DFT results

Crystal; Space group; System; Theory; Remark; Result
adsorbate-free Rh (111) facet; -; "C atom (in C5O5W; bonded to O and W, and to Rh of the surface; one of 2 alike) of the adsorbed product of the step W(CO)5* → W(CO)4* + CO* (earlier: W(CO)6 dissociates at its bond to CO), adsorbate coverage of 1.01 per nm²"; PBEsol ΔSCF on r²SCAN+rVV10 geometries; "its lab check passed, but had no case like this; the product may have lower forms"; C 1s binding energy (referenced to the Fermi level, calibrated to one measured line) 285.48 eV
polar orthorhombic HfO2 (space group 29) with cation-site Sr at 6.25% and compensating O vacancies on 3.12% of the O sublattice; -; mechanically free, single Hf30Sr2O62 SQS, monodomain, long axis as 1, polarization as 3, sign of P taken from the fluorite reference; DFT-HSE06; not checked against measurements; "second-order elastic constant C44 91 GPa; second-order elastic constant C55 73 GPa; second-order elastic constant C66 106 GPa"
Si; #227; cleavage along a (111) plane doped with Sb at Si sites, Sb areal density 1.95 nm⁻², i.e. 1 per 4 in-plane primitive cells, uncharged cell, interlayer spacing 2.36 Å at the cut; DFT-r2SCAN; on a k-mesh that may miss the band edges; "computed E_g (rigid opening δ = 0.25 Å) 0.00 eV; computed E_g (rigid opening δ = 0.45 Å) 0.00 eV; computed E_g (rigid opening δ = 0.54 Å) 0.00 eV; computed E_g (rigid opening δ = 0.65 Å) 0.00 eV; computed E_g (rigid opening δ = 0.9 Å) 0.00 eV; computed E_g (rigid opening δ = 1.4 Å) 0.00 eV"
conversion of adsorbed IrH(CO)3 and adsorbed hydrogen into adsorbed Ir(CO)3 and adsorbed H2 on Ir(111); -; -; optB88-vdW//rev-vdW-DF2; this method puts whole depositions too far uphill; reaction energy with each species adsorbed separately 0.71 eV
the reaction Al(C2H5)(MeCp)* → Al(MeCp)* + C2H5* on Al/Sc-terminated Al3Sc(111); -; -; rev-vdW-DF2; this method puts whole depositions too far uphill; reaction energy with each species adsorbed separately -0.14 eV
4H-SiC; #186; fluorine–boron defect pair (F_i–B_C), 4H polytype, charge 0, Cs symmetry, atom: the defect's F, with 1 B and 1 Si as neighbours; DFT-r2SCAN; -; "single-atom spring constant k_max along the stiffest direction with all other atoms clamped 46.6 eV/Å²; middle eigenvalue of the on-site force-constant matrix with all other atoms held fixed 6.12 eV/Å²; smallest eigenvalue of the on-site force-constant matrix with all other atoms held fixed 3.04 eV/Å²"
wz-AlN:Mg,W with 25% Mg and 8.33% W as percentages of all cation sites; -; zero pressure, one Al32Mg12W4N48 SQS; DFT-PBEsol; not checked against measurements; "cell parameter a 3.215 Å; c-axis lattice parameter 5.046 Å"
bare AlN(10-10); -; "band of the skeletal bend at Al bonded to four N (mixed with the antisymmetric Al-N stretch of N bonded to three Al and Si; skeletal bend at Si bonded to three C and N; the lower in wavenumber of 2 such; one mode per cell) at the reacting site after the step SiMe3(NMe2) → SiMe3* + NMe2*, A_cell = 0.9 nm²"; DFT-PBEsol; the product may have lower forms; harmonic vibrational frequency 591 1/cm
slab model of the monoclinic HfO2 (110) surface (P21/c, free-standing, 8 cation layers); -; H2O coverage of 3 per 38 Å² on each side; LDA on r²SCAN+rVV10 geometries; not checked against measurements; excess energy over the bulk monoclinic (P21/c) polymorph and free H2O molecules at 0 K -196.9 meV per cation
ZrO2; #29; gadolinium at the zirconium position (GdZr); DFT-r2SCAN; -; "shortest Gd–O separation, defect charge 0 2.17 Å; Gd displacement from the ideal lattice site, charge state 0 0.05 Å"
amorphous InGaZnO4 quenched at 270 K/ps; -; "In atom (bonded to 6 O; 3.58 Å from the defect) at interstitial H (charge +1; as a hydroxyl; nearest metals Zn at 2.4 Å, In at 2.6 Å, Ga at 2.6 Å, In at 2.8 Å and In at 2.9 Å)"; HSE06 on r²SCAN geometries; "such values missed their lab check, which had only other elements; a learned potential made the glass"; ¹¹⁵In C_Q -97 MHz
AlClBr + Cl⁺ + 2e⁻ channel in the electron ionization of gas-phase AlCl2Br; -; -; B2GP-PLYP-D3(BJ)//ωB97X-D3(BJ); not checked against measurements; thermochemical threshold E_th(0 K) 17.73 eV
polar Pca2₁ phase of ZrO2 with 3.12 cat.% La and 3.12 cat.% Ta; -; unstressed, a single quasi-random Zr30LaTaO64 supercell, uniform P reversal in which polar and spacer layers trade places; HSE06 on r²SCAN+rVV10 geometries; "not checked against measurements; the saddle didn't fully converge; the band's highest image may be no saddle; may be too low, as this method's own top may lie elsewhere; another path to the same state is lower"; transition-state energy for polarization switching, relative to the initial polar state 32.3 meV per formula unit
non-crystalline Si3N4 with areal densities of 4.3 F and 4.3 NH per square nanometre; -; reaction N-H* + MoF6 → N-MoF5* + HF, slab cell with a surface area of 1.16 nm²; rev-vdW-DF2//r²SCAN+rVV10; "r2SCAN+rVV10 missed its lab check on barriers; its edge-sharing tetrahedra may be unusually reactive; one patch of a glass that a learned potential made; the slab has a lower form"; "activation barrier relative to the adsorbed state 0.92 eV; apparent barrier (transition state vs. separated reactants) 0.61 eV"
bare (0001) face of ruthenium; -; "reaction HfCp(NMe2)3 → C11H22HfN3* + H* (by C-H scission; HfCp(NMe2)3 = (cyclopentadienyl)tris(dimethylamido)hafnium) at a full inhibitor layer of hexanethiol (bound by HexSH → C6H13S* + ½ H2; 5.7 per nm²), slab cell with a surface area of 1.57 nm²"; rev-vdW-DF2//r²SCAN+rVV10; "not checked against measurements; from a constrained structure, not a true saddle; the inhibitors move aside, over an unknown barrier"; "apparent barrier (transition state vs. separated reactants) 7.77 eV; activation barrier relative to the adsorbed state 8.18 eV; ΔE‡ shift of the TS level by the inhibitor (inhibited − uninhibited, best site on each) 10.10 eV"
O vacancy with 2 added H atoms near the amorphous Al2O3/amorphous InGa3Zn2O8 interface; -; a-Al2O3 side of interface 1, d = 1.2 Å; TASK; "one site in one model; shallow levels aren't counted; the passivant doesn't stay bonded at the defect; includes a wider rearrangement of the stack; its depth differs with its charge"; "stable charge state at the a-InGa3Zn2O8 VBM 4 e; equilibrium charge state at E_F = E_C in a-InGa3Zn2O8 2 e"
clean (110) surface of RuAl; -; Br atom (bonded to 2 Ru of the surface) of reacted TiBr4 (split into Br3Ti (on Al and Ru) and Br (on Ru)), adsorbate coverage of 1.00 per nm²; r²SCAN ΔSCF on r²SCAN+rVV10 geometries; "not checked against measurements; other products may be lower"; "ΔBE(Br 3d5/2) vs. Br bonded to Ti in TiBr4(g) (adsorbate-free surface work function Φ added) -2.39 eV; Br 3d5/2 BE shift, initial-state part (adsorbate-free surface WF added, reference: Br bonded to Ti in gas-phase TiBr4) 0.16 eV; screening term in ΔE_B(Br 3d5/2) relative to Ti-bound Br in TiBr4(g), with the adsorbate-free work function φ added to the Fermi-referenced E_B -2.55 eV"
a-Ga-Zn-O (cation ratio Ga:Zn = 1:2); -; Zn atom (bonded to 4 O at 1.93 to 2.12 Å), quenched, defect-free, sample ID 1; LAK on r²SCAN geometries; "such values missed their lab check; a learned potential made the glass"; ⁶⁷Zn NMR quadrupolar coupling parameter C_Q 19.9 MHz
argutite (GeO2); -; fluorine–arsenic defect pair (FO–AsGe), most favourable atomic arrangement for each defect charge; DD-r²SCAN; "the pair may not be bound; not checked against measurements"; "relaxation volume in charge state +2 with the Fermi level at the valence band maximum 2.2 Å3; relaxation volume for q = +2, E_F at the CBM 18.9 Å3; strain derivative of the defect formation energy, dE_f/dε, for biaxial tension in the (001) plane, q = +2, E_F at the VBM -78 meV/%; dE_f/dε (uniaxial stress ∥ [100], tensile ε > 0, q = +2, E_F = E_VBM) -21 meV/%"
NiWP2; #194; cell and coordinates from the r²SCAN meta-GGA; r²SCAN + SOC; -; ⟨v_F⟩ 5.07 ×10⁵ m/s
cubic diamond (C); -; Co_i diffusion, path: the lowest for long-range travel, charge 0; DFT-HSE06; "a rival form or path lies close; the same calculation in r2SCAN missed its lab check"; "minimum eigenvalue of ΔP_ij = P_ij(saddle) − ⟨P_ij(ground state)⟩, averaged over orientations, P being the elastic dipole tensor (positive for expansion) -26.1 eV; intermediate principal value of the saddle-point elastic dipole tensor relative to the orientation-averaged ground state (positive = expansive) -3.6 eV; highest principal value of the activation elastic dipole tensor (saddle point minus orientation-averaged ground state, positive for expansion) 23.5 eV"
Si–Sn bond cleavage in SiH2(OH)-SnH3 (a cluster model of SiGeSn) by OH⁻ in aqueous solution; -; plus 3 explicit H2O, etchant conc. 1 M, proceeding associatively; LC-ωPBE-D3(BJ)/SMD//B3LYP-D4; this method missed its lab check; Gibbs free energy of the product complex relative to the separated reactants at 25 °C -77.8 kJ/mol
wurtzite-type CoO(0001) surface with a bridging OH coverage of 5.7 nm⁻² (model of the native oxide of Co); -; "bis(ethylcyclopentadienyl)ruthenium adsorbed on a full inhibitor layer of aniline (bound by aniline + OH* → C6H6N* + H2O; 3.6 per nm²), less one molecule per cell,, slab cell with a surface area of 1.40 nm²"; optB88-vdW//r²SCAN+rVV10; "not checked against measurements; includes a rearrangement of the surface; the reference layer relaxed to a lower form; this method nearly closes the oxide's gap"; E_ads of the molecule (negative = bound) -1.37 eV
the gas-phase dissociation CuF(NH2)⁻ → Cu(NH2) + F⁻; -; -; ωB97M-V//ωB97X-D3(BJ); "not checked against measurements; the double hybrid and the other functionals disagree"; E_diss at 0 K 3.25 eV